First-principles data

Crystal, Symmetry, System, Theory, Remark, Result
HfZrO4, "Pc, no. 7", "Y substituting for Zr neighboring C substituting for O, polar orthorhombic phase, Hf and Zr in alternate (001) planes, charge 0, spin 1/2, on the O site with 2 Hf and 1 Zr at a mean 2.11 Å, about C1 symmetry, nucleus: Zr with 7 O at 2.00 to 2.27 Å and 1 C at 2.73 Å, 2.73 Å from the atom with the most spin", hybrid DFT (HSE06), this charge is never the stable one; the isotropic part is numerically unsure by about 3 MHz; the isotropic part lacks core polarization, smallest-magnitude principal value of the ⁹¹Zr hyperfine tensor 3.14 MHz; zirconium-91 principal hyperfine coupling (intermediate in magnitude) 5.92 MHz; ⁹¹Zr hyperfine interaction tensor eigenvalue of greatest magnitude 6.57 MHz
adsorbate-free Mo (110) facet, -, "Cl atom (bonded to W, and to 3 Mo of the surface; one of 2 alike) of intact adsorbed WOCl4, adsorption density 0.89 nm⁻²", r2SCAN ΔSCF on r2SCAN+rVV10 geometries, "its lab check passed, but had no case like this; partly dissociated, with a bond stretched by over 18%; at best metastable, as a reacted form is lower", Cl 2p3/2 core-level binding energy relative to EF (calibrated against one experimental peak) 199.47 eV
amorphous In-Ga-Zn-O (In:Ga:Zn = 1:1:4), -, "O atom (bonded to 1 Ga and 3 Zn; 3.98 Å from the defect) at interstitial H (charge -1; as a hydroxyl; nearest metals Ga at 2.4 Å, Ga at 2.6 Å, Ga at 2.6 Å, Zn at 2.7 Å and Zn at 2.8 Å)", DFT (r2SCAN), "not checked against measurements; a learned potential made the glass; it may ionize in a larger cell; metals trap two of the electrons, and in HSE06 such forms are almost never as stable as charge +1; includes a lasting rearrangement of the glass; without the cell's charged background, about 0.2 eV higher per unit of positive charge; with the core hole its sign may differ", "initial-state oxygen 1s core-electron binding energy minus its mean value in the film without defects 0.30 eV; O 1s BE shift (initial state only, same atom, defective minus pristine) 0.06 eV"
N in a subsurface interstitial site below the Si-terminated (021) surface of C49-TiSi2, -, "axes a < c < b, the most weakly bound atom of an adsorbed layer of 4.9 N atoms/nm² (4 per cell), with the others left on the surface, most stable site 2.37 to 4.73 Å deep", rev-vdW-DF2, the real surface would probably be partly covered by its own adatoms, "lowest of three vibrational eigenfrequencies with only the N atom free to move 480 1/cm; N vibrational frequency (second highest of three modes, frozen lattice) 562 1/cm; highest of the three N normal-mode frequencies in a rigid host 679 1/cm"
pristine AlN (10-10) facet, -, "Si atom (in Cl3Si; bonded to 3 Cl, and to N of the surface) of the adsorbed product of the step Si2Cl6 → SiCl3* + SiCl3* (SiCl3 = trichlorosilyl), adsorption density 1.08 nm⁻²", r2SCAN+rVV10, the product may have lower forms, shortest Si–Cl bond length 2.02 Å; longest Si–Cl bond length 2.14 Å; length of the Si-N bond to the substrate 1.69 Å; height z (z = 0 at the top heavy atom of the adsorbate-free surface) 1.8 Å
amorphous indium-zinc oxide (2:1 In:Zn), -, "In atom (bonded to 5 O; 3.71 Å from the defect) at an O vacancy holding one H (charge -1; as H on metal; the missing O was bonded to 2 In and 2 Zn; nearest metals Zn at 2.1 Å, Zn at 2.2 Å, In at 2.5 Å, In at 2.5 Å and In at 3.2 Å)", DFT (r2SCAN), "not checked against measurements; a learned potential made the glass; the structure isn't a minimum in HSE06; it may ionize in a larger cell; metals trap two of the electrons, and in HSE06 such forms are almost never as stable as charge +1; includes a lasting rearrangement of the glass; without the cell's charged background, about 0.2 eV higher per unit of positive charge; with the core hole its sign may differ", "initial-state indium 1s core-electron binding energy minus its mean value in the film without defects 0.09 eV; In 1s BE shift (initial state only, same atom, defective minus pristine) -0.01 eV"
O vacancy near the interface of a-SiO2 on ML MoS2, -, "8.0 Å into the amorphous SiO2 from interface 1, total charge 0, reaction: Si-Si + H2O → Si-OH + H-Si", RPBE, one path at one site in one model; may include a change elsewhere in the stack; not checked against measurements, forward activation energy 0.48 eV; energy of the transition state relative to the final state 2.83 eV; EFS − EIS -2.34 eV
BN, "F-43m, no. 216", "nitrogen recoil atom, 4-fold coordinated by B, 184 atoms in the cell, 0 K, knock-on direction ≈3° from [111] and 68° from an outward bond vector, B atom 4.7 Å ahead and 0.2 Å off that line", r2SCAN molecular dynamics, not checked against measurements, "E_stored (relaxed defects, E_PKA = 32.6 eV) 14.58 eV; E_stored (relaxed defects, E_PKA = 35.7 eV) 14.58 eV"
ferroelectric orthorhombic HfO2, -, "Y substituting for Hf neighboring Ta substituting for Hf, charge -1, spin 1/2, about C1 symmetry, nucleus: Hf with 7 O at 2.04 to 2.24 Å, 3.47 Å from the atom with the most spin", r2SCAN on HSE06 geometries, the electron may be partly the host's own, spin density integrated over the atom's Voronoi cell 0.007 electrons
non-crystalline Ti30Al45C25, -, "melt-quenched, frozen ions", r2SCAN + Kubo-Greenwood on PBEsol geometries, this method missed its lab check on glasses; some light atoms bonded to each other; a learned potential made the glass, zero-temperature resistivity 186 micro-ohm cm
"MgO(111) (hydroxylated, initial bridging OH: 13.1 nm⁻², OH replaced by Br: 1.1 nm⁻²)", -, 0.92 nm² slab cell, r2SCAN+rVV10, from a provisional projection, "mean Br-Mg ICOHP for added Br bonded to 3 Mg -0.63 eV; mean BO(Br–Mg) by ICOBI, added Br bonded to 3 Mg 0.09"
H-covered InP(001)-2×2, -, "reaction GaCl3(g) + H* → GaCl2* + HCl(g) (exchange with a surface group; the molecule's Cl atom bonds to the surface group's H atom, and the rest of the molecule stays on the surface) at a surface P atom, one H on each dimer, 1.39 nm² cell", rev-vdW-DF2//r2SCAN+rVV10, not checked against measurements, "adsorption energy of the reactant before it reacts (negative values mean binding) -1.68 eV; overall reaction energy, from separated reactants to separated products 0.25 eV; E_rxn with the gaseous product still adsorbed, relative to the separated reactants -0.09 eV; E_des of the gaseous product 0.34 eV"
the gas-phase protolysis Ga(C2H5)3 + CH3SH → Ga(C2H5)2(CH3S) + C2H6, -, -, r2SCAN-D4//ωB97X-D3(BJ), the same calculation in ωB97M-V missed its lab check on activation energies, enthalpy of the singlet transition state relative to the separated reactants at 298 K 10.3 kJ/mol
proton-transfer transition state of the gas-phase ligand exchange VCl4 + (CH3)3CNH2 → V((CH3)3CNH)Cl3 + HCl, -, doublet-state reaction, ωB97X-D3(BJ), -, distance between the H and Cl atoms of the bond being made 1.48 Å; forming-bond H-Cl Mayer BO 0.63
amorphous Ga-Zn oxide (Ga:Zn = 5:1), -, "O atom (bonded to 3 Ga; 3.59 Å from the defect) at interstitial H (charge +1; as a hydroxyl; nearest metals Ga at 2.3 Å, Ga at 2.8 Å, Ga at 2.9 Å, Zn at 2.9 Å and Ga at 3.1 Å)", LAK on r2SCAN geometries, such values missed their lab check; a learned potential made the glass, C_Q(¹⁷O) 4.41 MHz
the gas-phase abstraction Co(acac)2 + O → Co(CH3C(O)CHC(CH2)O)(acac) + OH, -, acac: acetylacetonate, ωB97M-V//ωB97X-D3(BJ), this method missed its lab check on activation energies, "ΔH_act at 298 K (quartet PES, separated reactants as zero) 9.5 kJ/mol"
a 6-atom Re cluster on bare GaN(10-10), -, lowest flat-lying form, r2SCAN+rVV10, the flat form isn't level, minimum intra-cluster Re-Re bond length 2.23 Å; nearest-neighbour distance to surface N 1.91 Å; sum of the Bader charges of the cluster atoms 1.29 e; sum of the Hirshfeld spin moments of the cluster atoms 0.1 μ_B; adhesion energy relative to the free cluster frozen in its supported geometry (positive = bound) 13.65 eV
amorphous GeSe, -, "reaction Ge-Se + NH3 → Ge-NH2 + H-Se of one molecule with one Ge-Se bond, at one 2.4 Å bond picked as typical, with the attacked Ge bonded to 2 Se and 2 Ge, and the leaving Se to 2 Ge at an angle of 96° to the bond, with the molecule beside it, before it reacts", r2SCAN+rVV10, a learned potential made the glass; other bonds change too, Ge–Se distance for the scissile bond (attacked to departing atom) 2.45 Å; distance of the molecule's nitrogen atom from the attacked germanium atom 3.36 Å; N(molecule)–H(transferred) distance 1.03 Å; r(leaving Se···transferred H) 2.22 Å
dissociation of adsorbed TaF into adsorbed Ta and F on the Si-terminated TaSi2(10-12) surface precovered with 2.6 SiCl per nm², -, slab cell with a surface area of 1.53 nm², rev-vdW-DF2, -, "stretched Ta-F bond length in the TS geometry (bond breaking) 2.66 Å; imaginary frequency of the transition state (magnitude, rigid slab) 97 1/cm; Bader charge on the adsorbate in the transition state (net) -0.11 e; ZPE(TS) − ZPE(reactant state) -0.01 eV"
amorphous indium-zinc oxide (1:5 In:Zn), -, "O atom (bonded to 3 In and 1 Zn; 2.84 Å from the defect) at an O vacancy (charge 0; the missing O was bonded to 2 In and 2 Zn; nearest metals Zn at 1.7 Å, In at 1.9 Å, In at 2.3 Å, Zn at 2.3 Å and Zn at 2.9 Å)", LAK on r2SCAN geometries, such values missed their lab check; a learned potential made the glass; it may ionize in a larger cell, C_Q(¹⁷O) 2.56 MHz
non-crystalline Ga2O3, -, "O atom (bonded to 3 Ga at 1.79 to 1.99 Å) (the higher in coupling of 2 such), defect-free, melt-quenched sample 6", LAK on r2SCAN geometries, such values missed their lab check; a learned potential made the glass, C_Q(¹⁷O) 5.34 MHz
decomposition of surface-bound RhCl3 to surface-bound RhCl2 and Cl on Rh(111) with 5.0 coadsorbed C2H5 per nm², -, slab cell with a surface area of 1.01 nm², harmonic transition-state theory on rev-vdW-DF2, "this method missed its lab check on clean surfaces' barriers; an adsorbed state may be short-lived; it may split as it lands; no saddle, and the path may rise further; may be too fast, as any rise to the separated fragments isn't counted", "200 °C forward rate constant, log10(k/s⁻¹) 9.8; 300 °C forward rate constant, log10(k/s⁻¹) 10.3; 400 °C forward rate constant, log10(k/s⁻¹) 10.6"
Pd(111) (clean surface), -, "ordered monolayer of the phosphonic acid C8H19O3P (R-PO(OH)2 → RPO3H* + ½ H2, R = octyl)", r2SCAN+rVV10 on rev-vdW-DF2 geometries, "not checked against measurements; r2SCAN+rVV10's magnetism here may be an artefact; a small difference, which magnifies errors; at one density or more, without spin, though the layer may be magnetic", reaction energy per additional molecule as coverage goes from 3.81 to 4.36 nm⁻² (negative if favourable) -1.2 eV
Si2N2O, "Cmc2_1, no. 36", "O vacancy neighboring B substituting for Si, minimum-energy configuration at every charge state", DFT (r2SCAN), not checked against measurements, donor level (+1/0) above Ev 2.08 eV; pressure coefficient of the energy separation from the VBM up to the (+1/0) level -2 meV/GPa; linear pressure coefficient of E_CBM − ε(+1/0) 68 meV/GPa